First-principles data

formula  symmetry  method  remark  result
tetragonal Ba1 Ga1 Sn1 Zn2  I4mm  DFT-HSE06  without LO-TO splitting  highest zone-center phonon 169 cm⁻¹
Ag3In  I4/mmm  r²SCAN+rVV10  -  resistivity times mean free path, ρλ (in the basal plane) 9.012 10⁻¹⁶ Ω m²; resistivity times mean free path, ρλ (along c) 8.834 10⁻¹⁶ Ω m²